Within HSE06-D3(BJ)//r2SCAN+rVV10, the etch reaction LaF3(s) + 2 H(Me2amd)(g) → LaF(Me2amd)2(g) + 2 HF(g) (Me2amd = N,N'-dimethylacetamidinate) of crystalline LaF₃ (space group P-3c1) (remark: only r2SCAN+rVV10 has a lab check's verdict) is found to have an overall reaction energy per atom removed of 5.23 eV.
Within RPBE//r2SCAN+rVV10, the reaction Al* + 3 HCl(g) + TMEDA(g) → Al vacancy holding 3 H + AlCl3(TMEDA)(g) (TMEDA = tetramethylethylenediamine) at a top Al atom (originally bonded to 3 O) on clean amorphous Al₂O₃ surface (surface unit cell of 1.11 nm²) (remark: not checked against measurements; one patch of a glass that a learned potential made) is found to have an overall reaction energy per atom removed of -2.68 eV.
The reaction Al* + 3 F* + H2(g) → Al vacancy + AlHF2(g) + HF(g) at a top Al atom (originally bonded to 5 F) on (112̄0)-oriented α-AlF₃ (surface unit cell of 1.39 nm²) was studied in HSE06-D3(BJ)//r2SCAN+rVV10 (remark: r2SCAN+rVV10 missed its lab check on which materials etch), where its overall reaction energy per atom removed equals 5.35 eV.
The etch reaction LaCl3(s) + 3 H2(g) → LaH3(g) + 3 HCl(g) of crystalline LaCl₃ (space group P63/m) was studied in HSE06-D3(BJ)//r2SCAN+rVV10 (remark: only r2SCAN+rVV10 has a lab check's verdict), where its overall reaction energy per atom removed equals 10.83 eV.